Simulation summary

Task: estimate the PBEsol+DMFT at 600 K, paramagnetic result for tetragonal Cs3FeBr5 (#140).
Answer: largest unscreened (instantaneous) local moment along one axis within DMFT 3.88 μ_B, largest screened local moment along one axis from paramagnetic DMFT 3.9 μ_B and DMFT band gap in the paramagnetic phase 3.0 eV

Q: What does r2SCAN give for monoclinic Sr2ScPaO6 (#14) (no spin)?
A: The ΔH_f is -3.65 eV atom⁻¹.